crystal; system; method; remark; isotropic part of the nitrogen-14 hyperfine tensor [MHz]; ¹⁴N anisotropic hyperfine constant b (A∥ = a + 2b) [MHz]
AlN; Hf_Al, charge 0, spin 1/2, about Cs symmetry, nucleus: N with 3 Al at 1.87 to 1.90 Å and 1 Hf at 2.10 Å, 2.1 Å from the atom with the most spin; r2SCAN on HSE06 geometries; "rough, as it's sensitive to the k-mesh; in a test radical the isotropic part was over 25% off the all-electron value"; 6.54; 1.34